HSE06//r2SCAN+rVV10 run on Si(100)-(2×1) with one OH and one H on each dimer, all OH on the same side of the dimer row, after replacing 1.7 OH per nm² by Cl, removal of one surface atom as SiCl(g), 1.18 nm^2 surface supercell (remark: not checked against measurements; an upper bound) finished: removal energy (at the easiest site found, with any ligands taken from the surface) = 6.09 eV